DFT results

Formula, Space group, System, Method, Calculated energy gap [eV], lab value
O₆SrTa₂, C2/m, +1% biaxial strain in the (100) plane, HSE, 5.70, "unstrained O6SrTa2 (orthorhombic, Pnma): band gap 4.4 eV"